Q: What does r²SCAN give for substitutional Si on an Al site with added H near the amorphous Al2O3/amorphous InGaZnO4 interface (0.9 Å deep in a-Al2O3, measured from interface 1) (remark: one site in one model; the passivant doesn't stay bonded at the defect; not checked against measurements)?
A: The EB, positive when bound, relative to interstitial H 5.2 Å deep in amorphous Al2O3, EF = E_VBM of amorphous InGaZnO4 is 0.41 eV and the binding energy of H relative to interstitial H at 5.2 Å into the amorphous Al2O3, positive for bound, EF at the a-InGaZnO4 CBM is 0.41 eV.